Computed values

According to transition-state theory on r²SCAN+rVV10, one Ar atom in TiO<sub>2</sub> (amorphous) (at one supercell's bottleneck, ringed by 5 Ti and 5 O atoms and centred 1.46 Å from the nearest atom of the empty host, with a closest Ar–O contact of 2.40 Å) (remark: not checked against measurements; a learned potential made the glass; bonds of the glass change; a lower path may be missing; uncertain by an order of magnitude or more; a real film may be far more permeable) has a log₁₀ gas permeability in mol·m/(m²·s·Pa), that cell, dilute limit, 25 °C of -87.9, a log₁₀ gas permeability in mol·m/(m²·s·Pa), that cell, dilute limit, 200 °C of -60.7 and a log₁₀ gas permeability in mol·m/(m²·s·Pa), that cell, dilute limit, 400 °C of -47.0.
At the transition-state theory on PBE0-D3(BJ) on r²SCAN+rVV10 geometries level, one He atom in organosilicate glass (SiCOH) with CH2 as a quarter of its bridges (modelled as Si32C16O48H32) (remark: not checked against measurements; the glass is a bond-switching model; uncertain by an order of magnitude or more; a real film may be far more permeable) shows a 5-cell median of log₁₀ permeability at 25 °C in the dilute limit, with permeability in mol·m/(m²·s·Pa) of -16.2, a 5-cell median of log₁₀ permeability at 200 °C in the dilute limit, with permeability in mol·m/(m²·s·Pa) of -14.8 and a 5-cell median of log₁₀ permeability at 400 °C in the dilute limit, with permeability in mol·m/(m²·s·Pa) of -14.1.